| crystal | symmetry | theory | theoretical band gap Eg [eV] |
|---|---|---|---|
| C12H12N4O7 | P2_1 | HSE06 | 3.04 |
| BaGa4AmO8 | Imm2 | HSE06 | 0.41 |
| Ti4GaAlC2 | P-6m2 | r2SCAN | 0.00 |
| CsRb2CdF6 | P-1 | HSE06 | 0.28 |
| CsRbLi4As2 | Pmm2 | HSE06 | 1.30 |
| Cr5Ga | Cmmm | HSE06 | 0.00 |
| Sr3Te2O9 | P6_3/mmc | HSE06 | 4.30 |
| LiY2AgSe4 | P2/m | HSE06 | 2.35 |